optB88-vdW predicts that SnOS [P4/nmm] has a density of states within about 0.2 eV of the Fermi level of 0.508 states/eV per atom.
GGA-PBEsol gives CoFe [R-3m] a density of states within about 0.2 eV of the Fermi level of 1.125 states/eV per atom, a mean Fermi velocity of 2.803 10⁵ m/s, a spin polarisation near the Fermi level of -65.62 % and a largest spin moment on one atom of 2.568 μB. Measurements on CoFe (Pm-3m) find an ordered moment of 2.8 μB (for Fe, ordered alloy, approximate, neutron diffraction and magnetization).